First-principles data

monoclinic Au2 Ga4 Zr3 (C2/m) by r2SCAN meta-GGA (remark: metallic, and in good metals electrons carry most of the heat) → bulk/shear modulus ratio 2.33, longitudinal wave velocity 4.53 km/s, shear sound velocity 2.37 km/s, mean sound velocity vm 2.65 km/s, TD 300 K, minimum lattice thermal conductivity 0.75 W/(m K)
tetragonal TlIO4 (thallium periodate) (I41/a) by r2SCAN meta-GGA → bulk/shear modulus ratio 3.16, longitudinal wave velocity 2.53 km/s, shear sound velocity 1.19 km/s, mean sound velocity vm 1.34 km/s, TD 151 K, minimum lattice thermal conductivity 0.39 W/(m K)
tetragonal In1 Nb1 Rh2 (P4/mmm) by r2SCAN meta-GGA (remark: metallic, and in good metals electrons carry most of the heat) → bulk/shear modulus ratio 2.42, longitudinal wave velocity 5.34 km/s, shear sound velocity 2.76 km/s, mean sound velocity vm 3.09 km/s, TD 364 K, minimum lattice thermal conductivity 0.95 W/(m K)
MgFeGeO4 (Imma) by r2SCAN+U → bulk/shear modulus ratio 2.12, longitudinal wave velocity 7.72 km/s, shear sound velocity 4.15 km/s, mean sound velocity vm 4.64 km/s, TD 633 K, minimum lattice thermal conductivity 1.9 W/(m K)